Calculations on Mo1 Si4 W3 Zr4 in C2/m with DFT-PBEsol (remark: doubtful: the cell and its end members may not have kept one structure) yield an energy relative to the composition-weighted average of ZrMoSi and ZrWSi in their I4/mmm forms of -0.207 meV per atom.